When a wurtzite-phase GaN(0001) layer between two copper (111) contacts held at the same potential (8 cation planes thick, fcc Cu strained to fit the film, abrupt single-domain model, at the interface that the polarization points toward) is calculated with r²SCAN+rVV10 (remark: not checked against measurements), the distance from the film's outermost cations to the electrode's first plane is 2.28 Å, the buckling of the electrode's first plane is 0.31 Å, the Bader charge of the nearer half of the electrode is -1.65 e/nm², the mean Bader charge of the film's outermost N is -1.57 e and the greatest height of the film's N beyond its outermost cations is -0.68 Å.

When a shorted capacitor of tetragonal (P4mm) PbTiO3 (001) between Pt(001) electrodes (17 cation planes thick, ending in TiO2, fcc Pt strained to fit the film, abrupt single-domain model, with Nb in place of all the outermost cations at its top interface, polarized toward the top interface, at the interface that the polarization points away from) is calculated with r²SCAN+rVV10 (remark: not checked against measurements), the distance from the film's outermost cations to the electrode's first plane is 2.35 Å, the buckling of the electrode's first plane is 0.00 Å, the Bader charge of the nearer half of the electrode is 1.66 e/nm², the mean Bader charge of the film's outermost O is -1.09 e and the greatest height of the film's O beyond its outermost cations is 0.29 Å.

We ran r²SCAN+rVV10 on ferroelectric t-BaTiO3(001) (P4mm) between (001)-oriented platinum plates with no voltage across them (25 cation planes thick, ending in TiO2, fcc Pt strained to fit the film, abrupt single-domain model, at the interface that the polarization points toward) (remark: not checked against measurements) and found that its distance from the film's outermost cations to the electrode's first plane is 2.00 Å, its buckling of the electrode's first plane is 0.00 Å, its Bader charge of the nearer half of the electrode is -0.39 e/nm², its mean Bader charge of the film's outermost O is -1.15 e and its greatest height of the film's O beyond its outermost cations is -0.14 Å.

When ferroelectric t-PbTiO3(001) (P4mm) between (001)-oriented vanadium plates with no voltage across them (16 cation planes thick, ending in TiO2 below and PbO above, bcc V strained to fit the film, abrupt single-domain model, polarized away from the top interface, at the interface that the polarization points toward) is calculated with r²SCAN+rVV10 (remark: not checked against measurements; the electrode is strained by up to 7.9%), the distance from the film's outermost cations to the electrode's first plane is 1.89 Å, the buckling of the electrode's first plane is 0.00 Å, the Bader charge of the nearer half of the electrode is 3.26 e/nm², the mean Bader charge of the film's outermost O is -1.30 e and the greatest height of the film's O beyond its outermost cations is -0.10 Å.

We ran r²SCAN+rVV10 on a shorted metal-ferroelectric-metal structure of Pca2_1 ZrO2(001) with Cu(111) as top and bottom electrodes (8 cation planes thick, fcc Cu strained to fit the film, abrupt single-domain model, polarization counted from cubic fluorite, at the interface that the polarization points away from) (remark: not checked against measurements) and found that its distance from the film's outermost cations to the electrode's first plane is 2.88 Å, its buckling of the electrode's first plane is 0.32 Å, its Bader charge of the nearer half of the electrode is 2.42 e/nm², its mean Bader charge of the film's outermost O is -1.25 e and its greatest height of the film's O beyond its outermost cations is 1.32 Å.

We ran r²SCAN+rVV10 on a ferroelectric o-phase (Pca21) Hf0.5Zr0.5O2 (111) layer between two grounded W-terminated WN (0001) contacts (6 cation planes thick, ordered alloy, NiAs-type WN strained to fit the film, abrupt single-domain model, polarization counted from cubic fluorite, at the interface that the polarization points away from) (remark: not checked against measurements) and found that its distance from the film's outermost cations to the electrode's first plane is 2.86 Å, its buckling of the electrode's first plane is 0.24 Å, its Bader charge of the nearer half of the electrode is 2.40 e/nm², its mean Bader charge of the film's outermost O is -1.27 e and its greatest height of the film's O beyond its outermost cations is 1.21 Å.

When ferroelectric t-BaTiO3(001) (P4mm) between (001)-oriented rhodium plates with no voltage across them (17 cation planes thick, ending in TiO2, fcc Rh strained to fit the film, abrupt single-domain model, at the interface that the polarization points away from) is calculated with r²SCAN+rVV10 (remark: not checked against measurements), the distance from the film's outermost cations to the electrode's first plane is 2.09 Å, the buckling of the electrode's first plane is 0.00 Å, the Bader charge of the nearer half of the electrode is 0.93 e/nm², the mean Bader charge of the film's outermost O is -1.16 e and the greatest height of the film's O beyond its outermost cations is 0.05 Å.

When a shorted capacitor of polar (Pca21) Hf0.5Zr0.5O2 (001) between Si-ended CoSi2(001) electrodes (6 cation planes thick, ordered alloy, fluorite-type CoSi2 strained to fit the film, abrupt single-domain model, polarization counted from cubic fluorite, at the interface that the polarization points away from) is calculated with r²SCAN+rVV10 (remark: not checked against measurements; the electrode is strained by up to 5.1%), the distance from the film's outermost cations to the electrode's first plane is 2.85 Å, the buckling of the electrode's first plane is 0.09 Å, the Bader charge of the nearer half of the electrode is 4.18 e/nm², the mean Bader charge of the film's outermost O is -1.50 e and the greatest height of the film's O beyond its outermost cations is 1.22 Å.

When an MFM capacitor at 0 V (ferroelectric: Pca21 Hf0.5Zr0.5O2 (111), both electrodes: Pt (111)) (6 cation planes thick, ordered alloy, fcc Pt strained to fit the film, abrupt single-domain model, polarization counted from cubic fluorite, at the interface that the polarization points away from) is calculated with r²SCAN+rVV10 (remark: not checked against measurements; an electrode reconstructed), the distance from the film's outermost cations to the electrode's first plane is 3.01 Å, the buckling of the electrode's first plane is 0.18 Å, the Bader charge of the nearer half of the electrode is 0.43 e/nm², the mean Bader charge of the film's outermost O is -1.20 e and the greatest height of the film's O beyond its outermost cations is 1.09 Å.

When a wurtzite-structured Al0.67Sc0.33N(0001) thin film with rhenium (0001) top and bottom electrodes shorted together (8 cation planes thick, ordered alloy with zigzag chains of the rarer cation, hcp Re strained to fit the film, abrupt single-domain model, at the interface that the polarization points toward) is calculated with r²SCAN+rVV10 (remark: not checked against measurements), the distance from the film's outermost cations to the electrode's first plane is 2.48 Å, the buckling of the electrode's first plane is 0.19 Å, the Bader charge of the nearer half of the electrode is -4.24 e/nm², the mean Bader charge of the film's outermost N is -2.20 e and the greatest height of the film's N beyond its outermost cations is -0.50 Å.

We ran r²SCAN+rVV10 on a ferroelectric o-phase (Pca21) Hf0.5Zr0.5O2 (001) layer between two grounded N-terminated VN (111) contacts (8 cation planes thick, ordered alloy, rock-salt VN strained to fit the film, abrupt single-domain model, polarization counted from cubic fluorite, at the interface that the polarization points away from) (remark: not checked against measurements; an electrode reconstructed) and found that its distance from the film's outermost cations to the electrode's first plane is 3.74 Å, its buckling of the electrode's first plane is 1.81 Å, its Bader charge of the nearer half of the electrode is 2.16 e/nm², its mean Bader charge of the film's outermost O is -1.19 e and its greatest height of the film's O beyond its outermost cations is 1.72 Å.

We ran r²SCAN+rVV10 on a short-circuited NiAl/PbTiO3/NiAl (001) heterostructure with Ni-terminated NiAl and with PbTiO3 in the tetragonal P4mm phase (17 cation planes thick, ending in TiO2, CsCl-type NiAl strained to fit the film, abrupt single-domain model, at the interface that the polarization points toward) (remark: not checked against measurements) and found that its distance from the film's outermost cations to the electrode's first plane is 1.78 Å, its buckling of the electrode's first plane is 0.00 Å, its Bader charge of the nearer half of the electrode is 0.36 e/nm², its mean Bader charge of the film's outermost O is -1.22 e and its greatest height of the film's O beyond its outermost cations is -0.15 Å.